First-principles data

formula, system, functional, remark, preferred charge state with E_F at the top of the valence band of monoclinic HfO₂ [e], lowest-formation-energy charge state for E_F at the conduction band edge of m-HfO₂ [e]
H interstitial near the m-HfO₂(001)/a-SiO₂ interface, "0.6 Å into the monoclinic HfO2 from interface 2, bonded to 1 O at charge +2, bonded to 1 Hf + 1 Si at charge -1", DFT-HSE06, one site in one model; shallow levels aren't counted; its depth differs with its charge, 1, -1